Calculated properties

At the LAK on r²SCAN geometries level, an O atom (bonded to 1 Ga and 2 Zn at 1.81 to 2.04 Å) in a-InGaZnO4 obtained at a quenching rate of 3 K ps⁻¹ (defect-free, quenched sample 5) (remark: such values missed their lab check; a learned potential made the glass) shows a ¹⁷O C_Q of 4.07 MHz.